Calculated properties

We ran DFT (r2SCAN) on SrPtGa2Si in I4mm and found that its energy of formation is -0.73 eV per atom.
We ran DFT (LDA) on NaRhS2 in P-3m1 and found that its elastic constant C13 is 44.58 GPa, its elastic constant C33 is 102.6 GPa, its elastic constant C44 is 30.97 GPa, its Poisson's ratio (Hill average) is 0.284, its longitudinal speed of sound in a polycrystal is 5.327 km/s and its transverse speed of sound in a polycrystal is 2.925 km/s.
When Cs2InSb in P2_1/m (+1% strain along the [010] axis, no transverse cell relaxation) is calculated with hybrid DFT (HSE06) (remark: doubtful), the mean electron mass is 0.62 electron masses.
We ran PET-OMAD-S (machine-learned potential) on HgZn4S2Te3 in R3m (+1% biaxial strain parallel to (0001)) and found that its volume is 25.8 Å³ per atom.
We ran LAK on Pb2H2Cl4 in P2_1/c and found that its hole mass (harmonic mean over directions) is 1.221 m_e.
When C10H6As4O4 in Fmmm is calculated with rVV10 (remark: without LO-TO splitting), the top optical phonon is 3390 cm⁻¹.
We ran DFT (LDA) on ZnAl2SnN4 in Pm ((001) in-plane biaxial strain of +2%, no out-of-plane cell relaxation) and found that its computed band gap is 0.88 eV.
When In3AlP3As in P3m1 is calculated with DFT (LDA), the energy of formation is -0.27 eV per atom.